Q: What does hybrid DFT (HSE06) give for Al-site Hf neighboring N-site O in wurtzite AlN (P6<sub>3</sub>mc) (charge +1, spin 1/2, about C1 symmetry, nucleus: Al with 4 N at 1.88 to 1.90 Å, 5.28 Å from the atom with the most spin) (remark: the isotropic part lacks core polarization)?
A: The smallest-magnitude principal component of A(²⁷Al) is 25.9 MHz, the principal ²⁷Al hyperfine coupling of second-largest magnitude is 26.2 MHz and the ²⁷Al principal hyperfine constant A<sub>ii</sub> (largest in magnitude) is 30.5 MHz.

Task: estimate the hybrid DFT (HSE06) result for O-site N neighboring Al-site Y in alpha-Al<sub>2</sub>O<sub>3</sub> (charge 0, spin 1/2, about C1 symmetry, nucleus: Al with 5 O at 1.83 to 1.99 Å and 1 N at 1.92 Å, 1.92 Å from the atom with the most spin) (remark: the isotropic part lacks core polarization).
Answer: smallest-magnitude principal component of A(²⁷Al) -23.2 MHz, principal ²⁷Al hyperfine coupling of second-largest magnitude -27.2 MHz and ²⁷Al principal hyperfine constant A<sub>ii</sub> (largest in magnitude) -27.3 MHz